According to r2SCAN+rVV10 with HSE06 band edges, Fm-3m LaTe(100) on I-42m Cu2ZnGeSe4(001) (remark: this method failed a lab check: a barrier's change between two metals on one substrate) has a Φ$_{Bn}$ of 0.314 eV and a Φ$_{Bp}$ of 0.481 eV.
According to r2SCAN+rVV10, a film of cobalt(II) fluoride (100) on AlInP$_2$(112) [zincblende (110)] has an ideal work of separation (W$_{sep}$) of 1.23 J m⁻², a smallest cross-interface atomic separation of 1.84 angstrom and an interfacial dipole shift of -0.109 eV.